Computed values

LaMgZn2 (Fm-3m, #225) by r²SCAN => enthalpy of formation -0.34 eV per atom